First-principles data

crystal  system  method  remark  smallest bond length d(Ru–Ru) [angstrom]  maximum bond distance r_max(Ru–Ru) [angstrom]  Ru–C(ads) bond length [angstrom]
bare Ru(0001)  surface Ru atom (bonded to 9 Ru, and to C of the adsorbate; level with the adsorbate-free surface's top heavy atom; one of 2 alike) beside intact adsorbed Mo(C6H6)2, coverage 0.99 per nm²  r2SCAN+rVV10  partly dissociated, with a bond stretched by over 18%; at best metastable, as a reacted form is lower  2.57  2.74  2.56